{"formula": "tetragonal ZrSnSe4", "sg": "I-4, no. 82", "case": "substitutional I on the Se site, substituted fraction x = 1/20", "xc": "r²SCAN", "theoretical widest gap near the Fermi level [eV]": 1.045, "theoretical gap between filled and empty levels [eV]": 0.000}
{"formula": "tetragonal Sc2InAlN4", "sg": "P4mm, no. 99", "case": "(110) surface plane, 4.5 Å thick film", "xc": "r²SCAN", "ionization potential [eV]": 4.05}
{"formula": "tetragonal Fe4CoPd2Ni", "sg": "I4/mmm, no. 139", "xc": "GGA-PBEsol", "net moment [μB per atom]": 1.73}
{"formula": "Co5Si3", "sg": "P63/mcm", "case": "neutral Co vacancy (15-fold site), 32-atom cell, Co-rich", "xc": "HSE", "remark": "doubtful: it includes the strain energy of another functional's geometry", "defect formation energy [eV]": -0.37}
{"formula": "tetragonal CaPt3Si", "sg": "I4mm, no. 107", "case": "(100) surface plane, 6.0 Å thick film", "xc": "GGA-PBEsol", "density of states within about 0.2 eV of the Fermi level [states/eV per atom]": 0.339}
{"formula": "tetragonal Mg4Pd5Cu", "sg": "P4/mmm, no. 123", "case": "substitutional Au on the Pd site (next to 4 Cu, 4 Mg and 6 Pd), substituted fraction x = 1/20", "xc": "r²SCAN", "density of states within about 0.4 eV of the Fermi level [states/eV per atom]": 0.291}
{"formula": "trigonal Hf2ZrC2N", "sg": "P-3m1, no. 164", "case": "(11-20) surface plane, 4.9 Å thick film", "xc": "GGA-PBEsol", "surface energy [J/m²]": 3.68}
{"formula": "monoclinic CdSnO2", "sg": "Pm, no. 6", "case": "neutral missing Cd atom (site 3 of 3), supercell size: 24 atoms", "xc": "HSE", "theoretical widest gap near the Fermi level [eV]": 1.159, "theoretical gap between filled and empty levels [eV]": 1.159}
{"formula": "ilmenite-type ZnGeO3", "sg": "R-3", "case": "Rh substituting for Zn, 1 in 8", "xc": "r²SCAN", "lattice constant a [Å]": 4.973, "lattice constant c [Å]": 13.96, "mean distance from the doped site to its 3 nearest neighbours [Å]": 2.134, "change in volume per atom [%]": 1.022}
{"formula": "orthorhombic MoReS4", "sg": "Pmmn, no. 59", "xc": "r2SCAN+D3(BJ)", "density of states within about 0.4 eV of the Fermi level [states/eV per atom]": 0.420}
{"formula": "hexagonal SrCuAs", "sg": "P63/mmc, no. 194", "case": "(11-20) surface plane, 8.4 Å thick film", "xc": "DFT-LDA", "electron affinity [eV]": 3.20}
{"formula": "orthorhombic CsTlCu2Cl4", "sg": "I222, no. 23", "case": "(100) surface plane, 7.4 Å thick film", "xc": "HSE", "electron affinity [eV]": 2.34}